Computed values

Q: What does DFT (r2SCAN) give for NaLi2CuF6 (R3)?
A: The splitting between the top valence band and the next same-spin band is 0.00 eV and the separation of the valence-band edges of the two spin channels is 0.37 eV.

Task: estimate the r2SCAN+U result for Sr3TiV2O9 (C2, no. 5).
Answer: splitting between the top valence band and the next same-spin band 0.00 eV

Q: What does r2SCAN+U give for LiFe(SeO3)2 (I-42d, no. 122)?
A: The splitting between the top valence band and the next same-spin band is 0.00 eV.

Q: What does r2SCAN+U give for manganese metastannate (MnSnO3) (C2/c, no. 15)?
A: The splitting between the top valence band and the next same-spin band is 0.06 eV.

Q: What does DFT (r2SCAN) give for Ag2CuF4 (Cmmm, no. 65)?
A: The splitting between the top valence band and the next same-spin band is 0.19 eV.

Q: What does r2SCAN+U give for BaLaCoO4 (P212121, no. 19)?
A: The splitting between the top valence band and the next same-spin band is 0.00 eV.

Task: estimate the DFT (r2SCAN) result for AcPuPO2 (Cmcm, no. 63).
Answer: splitting between the top valence band and the next same-spin band 0.27 eV

Q: What does DFT (r2SCAN) give for Na3Eu(PO4)2 (C2/m, no. 12)?
A: The splitting between the top valence band and the next same-spin band is 0.01 eV.

Q: What does r2SCAN+U give for FeScF6 (R-3, no. 148)?
A: The splitting between the top valence band and the next same-spin band is 0.00 eV.

Task: estimate the r2SCAN+U result for Ba3Mo2O8 (C2).
Answer: splitting between the top valence band and the next same-spin band 0.00 eV

Q: What does r2SCAN+rVV10 give for K2MnSnTe4 (I-42m)?
A: The splitting between the top valence band and the next same-spin band is 0.00 eV.

Q: What does DFT (r2SCAN) give for InCr5S8 (P1, no. 1)?
A: The splitting between the top valence band and the next same-spin band is 0.01 eV.

Q: What does r2SCAN+U give for Na2CuFeO4 (P2/m, no. 10)?
A: The splitting between the top valence band and the next same-spin band is 0.04 eV.

Q: What does DFT (r2SCAN) give for SrCu(SeO4)2 (P-1)?
A: The splitting between the top valence band and the next same-spin band is 0.54 eV.

Task: estimate the DFT (r2SCAN) result for AcFeIO6 (P312, no. 149).
Answer: splitting between the top valence band and the next same-spin band 1.18 eV

Task: estimate the r2SCAN+U result for Bi2ZnMnO6 (P4mm).
Answer: splitting between the top valence band and the next same-spin band 0.00 eV